{"compound": "tetragonal MnFePd6", "space_group": "P4/mmm, No. 123", "method": "r2SCAN", "mass per unit volume [g cm⁻³]": 10.65, "decomposition energy (negative if stable) [meV per atom]": 1, "cohesive energy (E_coh) [eV atom⁻¹]": 4.32, "total DOS at the Fermi energy [per eV per atom]": 0.65}
{"compound": "cubic Mg4Te3Se", "space_group": "Pm-3m, No. 221", "method": "r2SCAN", "mass per unit volume [g cm⁻³]": 4.65, "decomposition energy (negative if stable) [meV per atom]": 97, "cohesive energy (E_coh) [eV atom⁻¹]": 3.09}